Simulation summary

HSbS2 (P-1), neutral vacant Sb site (VSb), 32-atom supercell, elemental reference states | MS1 (remark: doubtful: it includes the strain energy of another functional's geometry) | formation enthalpy 2.37 eV
SbSe2 (P-1) | rev-vdW-DF2 | calculated electronic band gap 0.52 eV
Ta4C2SiGe (P-6m2) | DFT-HSE06 | electronic density of states near the Fermi level (within about 0.4 eV) 0.271 states/eV per atom
SrPt2Ge (10-10) (P6_3/mmc), 11.3 Å thick | MS-B86bl | work function Φ 3.72 eV